crystal; space group; method; calculated E_gap [eV]
orthorhombic Hf2 O8 Ti1 V1; C222; PBEsol+DMFT; 0.41